Computed values

Compound  Symmetry  Case  Functional  Net spin on all the As atoms [electrons]  Net spin on all the Ga atoms [electrons]  Net spin on all the N atoms [electrons]
zinc-blende GaAs  F-43m, no. 216  nitrogen at an interstitial site (N_i), 0 charge state, S = 1/2, near-C2v symmetry  PBEsol on HSE06 geometries  0.80  0.13  0.07